Calculated properties

According to PBEsol, with the gap widened to HSE06's, germanium(II) bromide [P2_1/m, no. 11] (carriers: electrons) has an ε∞ (scissor-corrected to the HSE06 gap) of 4.7 and a static permittivity εs (HSE06-corrected band gap) of 7.4.